Compound; Space group; Case; Method; Remark; Result
Ti5InGa2; I4/mcm; neutral Ga vacancy, 32-atom cell; DFT-r2SCAN; -; "average outward breathing displacement of the defect's nearest neighbours -0.021 Å; maximum host-atom displacement 0.248 Å"
tetragonal CaLa4Ag5; P4/mmm, No. 123; neutral silver-on-calcium antisite, cell size N_atoms = 40; DFT-r2SCAN; -; "average outward breathing displacement of the defect's nearest neighbours -0.227 Å; maximum host-atom displacement 0.234 Å"
NaPSe3; P-1; neutral Na vacancy, 30-atom cell; DFT-PBEsol; -; "average outward breathing displacement of the defect's nearest neighbours -0.040 Å; maximum host-atom displacement 0.212 Å"
orthorhombic In2Ga2P3As; Amm2, No. 38; neutral indium-on-phosphorus antisite (site 1 of 2), cell size N_atoms = 32; DFT-r2SCAN; -; "average outward breathing displacement of the defect's nearest neighbours 0.182 Å; maximum host-atom displacement 0.258 Å"
triclinic InGa3Al3Sb7; P1, No. 1; neutral gallium vacancy (site 2 of 3), cell size N_atoms = 28; DFT-r2SCAN; -; "average outward breathing displacement of the defect's nearest neighbours -0.295 Å; maximum host-atom displacement 0.440 Å"
orthorhombic Ga2Al3As4Sb; Imm2, No. 44; neutral aluminum vacancy (site 3 of 3), cell size N_atoms = 30; DFT-r2SCAN; -; "average outward breathing displacement of the defect's nearest neighbours -0.068 Å; maximum host-atom displacement 0.110 Å"
NiHgF6; R-3; neutral Ni vacancy, 32-atom cell; DFT-r2SCAN; -; "average outward breathing displacement of the defect's nearest neighbours 0.223 Å; maximum host-atom displacement 0.335 Å"
monoclinic Cs2AcLaS4; P2/m, No. 10; neutral lanthanum-on-actinium antisite, cell size N_atoms = 32; DFT-r2SCAN; -; "average outward breathing displacement of the defect's nearest neighbours -0.068 Å; maximum host-atom displacement 0.070 Å"
tetragonal Ge3Si5; I-42m, No. 121; neutral germanium-on-silicon antisite (next to 3 Ge and 1 Si), cell size N_atoms = 64; DFT-r2SCAN; -; "average outward breathing displacement of the defect's nearest neighbours 0.038 Å; maximum host-atom displacement 0.038 Å"
tetragonal Y2ScCu3; P4/mmm, No. 123; neutral yttrium vacancy, cell size N_atoms = 24; DFT-r2SCAN; doubtful: the result may have an error that comes from the set-up or the analysis; average outward breathing displacement of the defect's nearest neighbours 0.092 Å
tetragonal Fr2NbSeBr5; I4mm, No. 107; neutral bromine-on-niobium antisite, cell size N_atoms = 36; DFT-r2SCAN; -; "average outward breathing displacement of the defect's nearest neighbours 0.103 Å; maximum host-atom displacement 0.124 Å"
monoclinic Ga4NP2As; Pm, No. 6; neutral arsenic-on-phosphorus antisite (site 2 of 2), cell size N_atoms = 32; DFT-r2SCAN; -; "average outward breathing displacement of the defect's nearest neighbours 0.058 Å; maximum host-atom displacement 0.062 Å"
tetragonal Sc4MoAl3; I4/mmm, No. 139; neutral scandium vacancy, cell size N_atoms = 32; DFT-r2SCAN; doubtful: the result may have an error that comes from the set-up or the analysis; average outward breathing displacement of the defect's nearest neighbours -0.170 Å
rhombohedral Ru2CoAgAl4; R-3m, No. 166; neutral ruthenium-on-silver antisite, cell size N_atoms = 32; DFT-r2SCAN; -; "average outward breathing displacement of the defect's nearest neighbours -0.043 Å; maximum host-atom displacement 0.117 Å"
tetragonal LaFeCoB2; I-4m2, No. 119; neutral cobalt-on-boron antisite, cell size N_atoms = 25; DFT-r2SCAN; -; "average outward breathing displacement of the defect's nearest neighbours -0.030 Å; maximum host-atom displacement 0.344 Å"
monoclinic Zr2TiRuN4; P21/m, No. 11; neutral zirconium vacancy (site 2 of 2), cell size N_atoms = 32; DFT-r2SCAN; -; "average outward breathing displacement of the defect's nearest neighbours 0.075 Å; maximum host-atom displacement 0.230 Å"
tetragonal La2Co3PtAs4; P-4m2, No. 115; neutral lanthanum-on-cobalt antisite (4-fold site), cell size N_atoms = 30; DFT-PBEsol; -; "average outward breathing displacement of the defect's nearest neighbours 0.312 Å; maximum host-atom displacement 0.315 Å"
Zn8S5Se3; Pmm2; neutral Se vacancy (site 2 of 2), 32-atom cell; DFT-HSE06; -; "average outward breathing displacement of the defect's nearest neighbours -0.259 Å; maximum host-atom displacement 0.610 Å"
orthorhombic NaAgN2O4; Fdd2, No. 43; neutral oxygen vacancy (3-fold site), cell size N_atoms = 32; DFT-r2SCAN; -; "average outward breathing displacement of the defect's nearest neighbours -0.322 Å; maximum host-atom displacement 0.468 Å"
trigonal GeSi3; P31m, No. 157; neutral germanium vacancy (site 1 of 2), cell size N_atoms = 72; DFT-r2SCAN; -; "average outward breathing displacement of the defect's nearest neighbours -0.113 Å; maximum host-atom displacement 0.147 Å"
monoclinic ScCu9Al2; C2/m, No. 12; neutral aluminum-on-copper antisite (7-fold site), cell size N_atoms = 36; DFT-r2SCAN; -; "average outward breathing displacement of the defect's nearest neighbours 0.003 Å; maximum host-atom displacement 0.112 Å"
tetragonal V2Pt9Zn; P4/mmm, No. 123; neutral zinc vacancy, cell size N_atoms = 48; DFT-r2SCAN; -; "average outward breathing displacement of the defect's nearest neighbours -0.028 Å; maximum host-atom displacement 0.034 Å"
orthorhombic SmCoSi3; Fmm2, No. 42; neutral samarium vacancy, cell size N_atoms = 30; DFT-PBEsol; -; "average outward breathing displacement of the defect's nearest neighbours -0.051 Å; maximum host-atom displacement 0.161 Å"
monoclinic CaMg8Al4; C2/m, No. 12; neutral magnesium vacancy (14-fold site), cell size N_atoms = 26; DFT-r2SCAN; -; "average outward breathing displacement of the defect's nearest neighbours 0.001 Å; maximum host-atom displacement 0.190 Å"